## orthorhombic Ba2MgBi2 (Cmc21), (100)-oriented surface, 5.0 Å thick film
hybrid DFT (HSE06) results
mean distance to the closest neighbouring atom: 3.064 Å
separation of the film's two opposite outermost atomic planes: 7.465 Å
shortest interatomic distance d_min: 2.863 Å

## monoclinic NaSnF2Br (P21/m), (010)-oriented surface, 8.1 Å thick film
DFT (PBEsol) results
mean distance to the closest neighbouring atom: 2.310 Å
separation of the film's two opposite outermost atomic planes: 6.295 Å
shortest interatomic distance d_min: 2.101 Å

## trigonal PtCu4Ga (P-3m1), (10-10)-oriented surface, 14.4 Å thick film
DFT (r2SCAN) results
mean distance to the closest neighbouring atom: 2.493 Å
separation of the film's two opposite outermost atomic planes: 12.32 Å
shortest interatomic distance d_min: 2.454 Å

## 1T-TiSSe (P3m1), 2D sheet, thickness of 2 layers
r2SCAN+D3(BJ) results
mean distance to the closest neighbouring atom: 2.458 Å
thickness between the outermost atoms: 8.860 Å
average layer spacing d_avg: 5.928 Å

## TaCo4Al5 (P4/mmm), (110) surface, 6.0 Å film
DFT (r2SCAN) results
mean distance to the closest neighbouring atom: 2.449 Å
separation of the film's two opposite outermost atomic planes: 4.142 Å
shortest interatomic distance d_min: 2.377 Å

## orthorhombic Mn2Fe3Al3 (Immm), (010)-oriented surface, 9.9 Å thick film
DFT (PBEsol) results
remark: doubtful
mean distance to the closest neighbouring atom: 2.358 Å
separation of the film's two opposite outermost atomic planes: 8.210 Å
shortest interatomic distance d_min: 2.255 Å

## rhombohedral Cd3ZnS3Te (R3m), (11-20)-oriented surface, 4.1 Å thick film
DFT (PBEsol) results
mean distance to the closest neighbouring atom: 2.331 Å
separation of the film's two opposite outermost atomic planes: 4.378 Å
shortest interatomic distance d_min: 2.221 Å

## orthorhombic TaMoSi (Ima2), (010)-oriented surface, 6.0 Å thick film
DFT (r2SCAN) results
mean distance to the closest neighbouring atom: 2.477 Å
separation of the film's two opposite outermost atomic planes: 4.490 Å
shortest interatomic distance d_min: 2.445 Å

## Bi3AsSe2 (C2/c), (010) surface, 20.7 Å film
DFT (r2SCAN) results
mean distance to the closest neighbouring atom: 2.875 Å
separation of the film's two opposite outermost atomic planes: 19.13 Å
shortest interatomic distance d_min: 2.749 Å

## TaWSi (Ima2), (010) surface, 6.0 Å film
DFT (r2SCAN) results
mean distance to the closest neighbouring atom: 2.504 Å
separation of the film's two opposite outermost atomic planes: 4.573 Å
shortest interatomic distance d_min: 2.447 Å

## rhombohedral VZrCN (R-3m), (11-20)-oriented surface, 6.2 Å thick film
DFT (r2SCAN) results
mean distance to the closest neighbouring atom: 2.010 Å
separation of the film's two opposite outermost atomic planes: 4.761 Å
shortest interatomic distance d_min: 1.871 Å

## beta-PtO2, (100)-oriented surface, 13.4 Å thick film
DFT (r2SCAN) results
mean distance to the closest neighbouring atom: 1.993 Å
separation of the film's two opposite outermost atomic planes: 13.12 Å
shortest interatomic distance d_min: 1.969 Å

## YTe2 (P4/nmm), (100) surface, 15.3 Å film
DFT (r2SCAN) results
mean distance to the closest neighbouring atom: 3.100 Å
separation of the film's two opposite outermost atomic planes: 14.28 Å
shortest interatomic distance d_min: 3.011 Å

## LaNi2Zn5, (010) film, about 7 Å thick (on the ordered crystal's own axes), with Hg for the outermost Zn
DFT (PBEsol) results
mean distance to the closest neighbouring atom: 2.517 Å
thickness between the outermost atoms: 6.771 Å
substituent–host nearest-neighbor distance in the film: 2.614 Å

## FePt4Pd, thin (101)-oriented layer, ~11 Å thick, outermost Pt replaced by Au
DFT (PBEsol) results
mean distance to the closest neighbouring atom: 2.646 Å
thickness between the outermost atoms: 9.795 Å
substituent–host nearest-neighbor distance in the film: 2.689 Å

## monoclinic WSnF5 (C2/c), (100)-oriented surface, 8.4 Å thick film
DFT (r2SCAN) results
mean distance to the closest neighbouring atom: 1.996 Å
separation of the film's two opposite outermost atomic planes: 7.127 Å

## trigonal Cs2SnCl6 (P-3m1), (10-10)-oriented surface, 18.7 Å thick film
hybrid DFT (HSE06) results
mean distance to the closest neighbouring atom: 2.704 Å
separation of the film's two opposite outermost atomic planes: 16.72 Å
shortest interatomic distance d_min: 2.424 Å

## MgSc3Pd2 (P4/mmm), (110) surface, 11.9 Å film
DFT (r2SCAN) results
mean distance to the closest neighbouring atom: 2.799 Å
separation of the film's two opposite outermost atomic planes: 9.684 Å
shortest interatomic distance d_min: 2.619 Å

## Sr4Mg3Zn2, thin (110)-oriented layer, ca. 8 Å thick, in the ordered crystal's own setting, outermost Zn sites occupied by Cd
DFT (PBEsol) results
mean distance to the closest neighbouring atom: 3.084 Å
thickness between the outermost atoms: 7.885 Å
substituent–host nearest-neighbor distance in the film: 2.892 Å

## Fe3Ge2 (R-3m), (10-11) surface, 8.3 Å film
DFT (PBEsol) results
mean distance to the closest neighbouring atom: 2.403 Å
separation of the film's two opposite outermost atomic planes: 7.491 Å
shortest interatomic distance d_min: 2.348 Å

## BaZnInGa2 (Imm2), (010) surface, 11.3 Å film
DFT (r2SCAN) results
mean distance to the closest neighbouring atom: 2.834 Å
separation of the film's two opposite outermost atomic planes: 9.486 Å
shortest interatomic distance d_min: 2.608 Å

## tetragonal KCdAs (P4/nmm), (100)-oriented surface, 9.0 Å thick film
hybrid DFT (HSE06) results
mean distance to the closest neighbouring atom: 2.937 Å
separation of the film's two opposite outermost atomic planes: 7.051 Å
shortest interatomic distance d_min: 2.629 Å

## monoclinic MgRuO4 (P2/c), (001)-oriented surface, 5.0 Å thick film
DFT (r2SCAN) results
mean distance to the closest neighbouring atom: 1.811 Å
separation of the film's two opposite outermost atomic planes: 4.210 Å
shortest interatomic distance d_min: 1.736 Å

## orthorhombic ScZrGe4 (Amm2), (010)-oriented surface, 3.8 Å thick film
DFT (r2SCAN) results
mean distance to the closest neighbouring atom: 2.558 Å
separation of the film's two opposite outermost atomic planes: 5.462 Å
shortest interatomic distance d_min: 2.436 Å